Simulation summary

PBE0 predicts that the neutral point defect O_i in monoclinic ZnSiO3 (zinc metasilicate) (C2/m, #12) (simulation box of 30 atoms) (remark: doubtful) has a calculated largest Eg near the Fermi energy of 2.922 eV. DFT (PBEsol) gives rhombohedral Pt2La3 (R-3, #148) an E_f of -0.92 eV per atom.